r²SCAN predicts that the 119Sn Mössbauer effect in U2Ru2Sn (P4/mbm) has an isomer shift against CaSnO3 or SnO2 (Sn) of 1.79 mm/s, a quadrupole splitting (Sn) of -0.81 mm/s, a field gradient Vzz (Sn) of 9.79 ×10²¹ V/m² and a field gradient's asymmetry (Sn) of 0.00.